Simulation summary

optB88-vdW//rev-vdW-DF2 predicts that the reaction C2H5* → CH3CH* + H* on Al/Co-terminated CoAl(110) (remark: not checked against measurements) has an energy of reaction with all species adsorbed separately of -0.34 eV.